Q: What does r²SCAN+rVV10 give for orthorhombic CrRh (space group Pmma) (P = 6 GPa)?
A: The theoretical VBM–CBM gap is 0.00 eV.

Q: What does r²SCAN+D3(BJ) give for 1T-HfS2 (space group P-3m1) (-4.5% uniaxial strain along [11-20]) (remark: doubtful: two programs disagree under rev-vdW-DF2)?
A: The theoretical VBM–CBM gap is 0.92 eV.
In the lab, HfS2 (P-3m1) shows a band gap of 1.96 eV (n-type).

Task: estimate the r²SCAN result for hexagonal Y₃CuZrS₇ (space group P6₃mc).
Answer: theoretical VBM–CBM gap 1.98 eV

Q: What does HSEsol give for BaPbCu4O6 (space group C2/m)?
A: The theoretical VBM–CBM gap is 0.00 eV.

Q: What does GGA-PBEsol give for monoclinic CdSnS₂ (space group C2/m) ((001) in-plane biaxial strain of +2.4%, no out-of-plane cell relaxation)?
A: The theoretical VBM–CBM gap is 0.00 eV.

Q: What does DFT-LDA give for tetragonal Ti₃Zn₂Si (space group P4/mmm)?
A: The theoretical VBM–CBM gap is 0.00 eV.

Q: What does RS-DDH give for Al3As2Sb (space group P3m1) (+2% biaxial strain in the (0001) plane)?
A: The theoretical VBM–CBM gap is 1.16 eV.

Task: estimate the MN12-SX result for trigonal MgZn₂S₃ (space group P31m).
Answer: theoretical VBM–CBM gap 3.50 eV

Task: estimate the GLLB-SC result for tetragonal CuPN₂ (space group I4̄2d).
Answer: theoretical VBM–CBM gap 3.81 eV

Q: What does HISS give for LuFClI (space group R3m) (on the lattice of LaFClI)?
A: The theoretical VBM–CBM gap is 4.73 eV.

Q: What does HSE give for PtPdGeSi (space group Pmn21)?
A: The theoretical VBM–CBM gap is 0.00 eV.

Task: estimate the HSE result for triclinic GaPS₂Se₂ (space group P1).
Answer: theoretical VBM–CBM gap 2.89 eV

Task: estimate the HSE result for tetragonal Zr₂SiGeO₈ (space group I4̄m2) (under biaxial strain of +1% in the (110) plane).
Answer: theoretical VBM–CBM gap 6.34 eV

Q: What does r²SCAN+rVV10 give for orthorhombic Hg₃STe₂ (space group Imm2)?
A: The theoretical VBM–CBM gap is 0.00 eV.

Q: What does r²SCAN50 give for tetragonal lithium indium selenide (space group P4̄m2)?
A: The theoretical VBM–CBM gap is 4.77 eV.
When LiInSe2 (Pna21) is measured, the band gap is 2.86 eV.

Task: estimate the TASK result for tetragonal RbLiZnS₂ (space group I4̄m2).
Answer: theoretical VBM–CBM gap 4.35 eV

Task: estimate the CAM-B3LYP result for wurtzite boron arsenide.
Answer: theoretical VBM–CBM gap 4.74 eV
In the lab, BAs (cubic, F-43m) shows a band gap of 1.81 eV.

Task: estimate the HSEsol result for trigonal Pd₃MgIn₂ (space group P3̄m1).
Answer: theoretical VBM–CBM gap 0.00 eV

Task: estimate the EV93 result for hexagonal zinc(II) selenide (+3% axial strain in the [11̄00] direction).
Answer: theoretical VBM–CBM gap 1.90 eV
As measured, unstrained ZnSe (wurtzite, P63mc) has a band gap of 2.8 eV (300 K, direct).

Task: estimate the evGW@r²SCAN result for Zn4SSe3 (space group P3m1) (-0.5% biaxial strain in the (0001) plane).
Answer: theoretical VBM–CBM gap 3.09 eV

Task: estimate the OFR2 result for BaLaAgS3 (space group Cmcm) (+3% uniaxial strain along [001]).
Answer: theoretical VBM–CBM gap 1.98 eV

Task: estimate the PBEsol+DMFT result for cubic W₂MnRu (space group Fm3̄m).
Answer: theoretical VBM–CBM gap 0.00 eV

Q: What does DFT-LDA give for Sn4ZrS9Te (space group P3m1)?
A: The theoretical VBM–CBM gap is 0.00 eV.

Task: estimate the mBEEF result for rhombohedral V₂CuC (space group R3̄m).
Answer: theoretical VBM–CBM gap 0.00 eV